Calculated properties

Calculations on Cu$_{3}$Zr$_{5}$ (space group P4/mmm, No. 123) with PBEsol (remark: without LO-TO splitting) yield an ω$_{max}$(Γ) of 211 1/cm.

With SevenNet-l3i5 (machine-learned potential), we obtain for SnSc$_{3}$N$_{2}$ (space group P6$_{3}$/mmc, No. 194) a bulk modulus of 131 GPa.

With PET-OMAD-S (machine-learned potential), we obtain for AgRhMg$_{5}$ (space group P4/mmm, No. 123) an elastic tensor component C$_{44}$ of 34.67 GPa, a ν (Hill average) of 0.294, a polycrystalline longitudinal sound velocity of 4.758 km s⁻¹, a polycrystalline transverse sound velocity of 2.568 km s⁻¹ and a Debye characteristic temperature from elastic data of 317.6 K.

With MS0, we obtain for Al$_{3}$Ni$_{3}$RuTi (space group Amm2, No. 38) (+1.6% uniaxial strain along [100]) an electronic density of states near the Fermi level (within about 0.2 eV) of 0.598 states/eV per atom.

With HSE06, we obtain for HgCo$_{2}$RhSc$_{4}$ (space group R$\bar{3}$m, No. 166) (+1.2% biaxial strain in the (0001) plane) a computed energy gap of 0.00 eV.

Calculations on C$_{6}$H$_{7}$NO$_{3}$ (space group P2$_{1}$/m, No. 11) (at 3 GPa) with LDA (remark: doubtful) yield a hole conductivity effective mass (directional harmonic mean) of 2.028 m_e.

Calculations on NiPtCo$_{6}$ (space group Pmm2, No. 25) with r2SCAN yield an electronic density of states near the Fermi level (within about 0.2 eV) of 0.797 states/eV per atom, a spin polarisation of the electronic states near the Fermi level of -63.97 % and a largest single-site spin moment (m$_{max}$) of 1.913 Bohr magnetons.

With PET-OMAD-S (machine-learned potential), we obtain for Ta$_{3}$Sb$_{4}$ (space group I4/mmm, No. 139) an atomic volume of 20.4 A^3/atom.

Calculations on CdPb$_{3}$Se$_{4}$ (space group Amm2, No. 38) with r2SCAN+rVV10 yield an enthalpy of formation of -0.59 eV per atom.

Calculations on CO$_{2}$ (space group Pbcn, No. 60) (at 6 GPa) with rVV10 yield a computed minimum direct band gap of 6.535 eV.

Calculations on Hg5SeTe4 (space group I-4m2) (+1.8% shear strain between [001] and [110]) with LDA yield a strain-induced change in total energy of 0.674 meV atom⁻¹ and a tangential stress of 0.372 GPa.

Calculations on V3N (space group P-6m2) with PBEsol yield an enthalpy of formation of -0.55 eV per atom.

Calculations on CuMgRbTe$_{2}$ (space group I$\bar{4}$m2, No. 119) with HSE06 (remark: doubtful) yield a hole conductivity effective mass (directional harmonic mean) of 0.563 m_e.

With PBEsol, we obtain for MnCdSe$_{2}$ (space group R3m, No. 160) (remark: not the ground state; without LO-TO splitting) an ω$_{max}$(Γ) of 215 1/cm.

Calculations on Al$_{3}$ZnPt$_{4}$Y$_{2}$ (space group P$\bar{4}$m2, No. 115) with PBEsol yield an atomic volume of 17.9 A^3/atom.

With r2SCAN, we obtain for PuNaKCl$_{6}$ (space group Cm, No. 8) (+3% biaxial strain in the (001) plane, other dimensions held) a largest single-site spin moment (m$_{max}$) of 4.331 Bohr magnetons.

Calculations on Al$_{3}$PtRu$_{2}$ (space group P4/mmm, No. 123) with PBEsol yield an atomic volume of 13.5 A^3/atom.

With PBEsol, we obtain for Mn$_{2}$LaSi$_{2}$N (space group Cmmm, No. 65) (+0.5% uniaxial strain along [100]) a computed energy gap of 0.00 eV.

Calculations on δ′-Ti$_{2}$N with LDA yield an electronic density of states near the Fermi level (within about 0.2 eV) of 0.430 states/eV per atom.

Calculations on ZnCu$_{2}$Cl$_{4}$ (space group I$\bar{4}$2m, No. 121) with r2SCAN yield an enthalpy of formation of -0.90 eV per atom.

With r2SCAN+rVV10, we obtain for Sn$_{2}$Pt$_{3}$NiLa$_{4}$ (space group Cm, No. 8) (+2% biaxial strain in the (010) plane) an electronic density of states near the Fermi level (within about 0.2 eV) of 0.606 states/eV per atom.

With PBEsol, we obtain for La2NiPtO6 (space group P21/c) (spins ferromagnetic) an enthalpy of formation of -2.19 eV per atom.

Calculations on C$_{6}$H$_{6}$N$_{2}$OTe$_{2}$ (space group P2$_{1}$, No. 4) with r2SCAN+D3(BJ) yield an atomic volume of 12.1 A^3/atom.

With HISS, we obtain for IrSr$_{6}$O (space group P$\bar{3}$1m, No. 162) (+1.6% uniaxial strain along [0001], other dimensions held) a computed energy gap of 0.00 eV.

With r2SCAN, we obtain for Sn$_{3}$CdSe$_{2}$Te$_{2}$ (space group R3m, No. 160) an enthalpy of formation of -0.37 eV per atom.

With SevenNet-0 (machine-learned potential), we obtain for Ag$_{4}$Au$_{3}$Mg$_{2}$ (space group C2/m, No. 12) an isotropic shear modulus μ (Hill approximation) of 15.25 GPa, an E$_{VRH}$ of 43.24 GPa, a ν (Hill average) of 0.418, a polycrystalline longitudinal sound velocity of 3.142 km s⁻¹, a polycrystalline transverse sound velocity of 1.180 km s⁻¹ and a Debye characteristic temperature from elastic data of 152.0 K.

Calculations on C$_{6}$NH$_{6}$Br$_{3}$ (space group P2$_{1}$/m, No. 11) with rev-vdW-DF2 (remark: doubtful) yield a hole conductivity effective mass (directional harmonic mean) of 2.084 m_e.

With HSE06, we obtain for Al$_{2}$Se$_{3}$ (space group Pna2$_{1}$, No. 33) (+0.8% uniaxial strain along [100]) a computed minimum direct band gap of 1.837 eV. In experiments on unstrained Al2Se3 (defect wurtzite, P63mc), the band gap is 3.1 eV (300 K).

With r2SCAN, we obtain for ordered Ba$_{0.25}$Ca$_{0.75}$S (space group Cmmm, No. 65) a hole conductivity effective mass (directional harmonic mean) of 0.591 m_e, an isotropic shear modulus μ (Hill approximation) of 35.93 GPa, an E$_{VRH}$ of 88.82 GPa, a ν (Hill average) of 0.236 and a polycrystalline longitudinal sound velocity of 5.777 km s⁻¹.

With GAM, we obtain for YbKBr$_{3}$ (space group Pm$\bar{3}$m, No. 221) (-0.75% biaxial strain in the (111) plane) (remark: 4f levels left out) a strain-induced change in total energy of 0.514 meV atom⁻¹ and an average in-plane normal stress (+ tensile, − compressive) of -0.213 GPa.

With rVV10, we obtain for C7H4BrNS (space group P21) (at 4.5 GPa) a hole conductivity effective mass (directional harmonic mean) of 1.847 m_e.

With r2SCAN50, we obtain for Pb$_{8}$S$_{5}$SeTe$_{2}$ (space group P2/m, No. 10) a computed minimum direct band gap of 2.492 eV.